Calculated properties

crystal; space group; case; method; remark; Zr-O bond length (most elongated bond of this type) under a shear strain of 10.5% [angstrom]; Zr-O bond length (most elongated bond of this type) under a shear strain of 14% [angstrom]; Zr-O bond length (most elongated bond of this type) under a shear strain of 17.5% [angstrom]; Zr-O bond length (most elongated bond of this type) under a shear strain of 19.5% [angstrom]; Zr-O bond length (most elongated bond of this type) under a shear strain of 21% [angstrom]; Zr-O bond length (most elongated bond of this type) under a shear strain of 21.9% [angstrom]
ZrO2; P42/nmc; tetragonal structure, in shear on (010) along [100], other stresses relaxed; DFT-r2SCAN; past the first instability in r2SCAN; 2.463; 2.516; 2.601; 2.683; 2.761; 2.828